r2SCAN meta-GGA run on Zr2Ru3OsSi2(11-20) surface (R3m, no. 160) finished: specific surface energy = 2.2 J/m^2
r2SCAN+rVV10 run on Ra2N (R-3m, no. 166) finished: cell volume per atom = 38 Å³ per atom
r2SCAN meta-GGA run on Ti2Si (P6_222, no. 180) finished: compression modulus = 145 GPa
r2SCAN meta-GGA run on CsGa4O(OH)3F8 (Pm, no. 6) finished: compression modulus = 91 GPa
r2SCAN+rVV10 run on Na2Ni3Ge5 (Ibam), (101) surface, no spin finished: specific surface energy = 1.0 J/m^2
r2SCAN meta-GGA run on Lu2Cr2WO12 (Fddd, no. 70) finished: G-modulus = 31 GPa, Young's modulus = 82 GPa
r2SCAN meta-GGA run on ScRhTe (P63mc) finished: cell volume per atom = 22 Å³ per atom
HSE06 hybrid DFT run on gamma-indium(III) selenide finished: calculated minimum direct energy gap = 1.95 eV, calculated band gap in the presence of spin-orbit coupling = 1.86 eV [measured: band gap = 1.81 eV (γ)]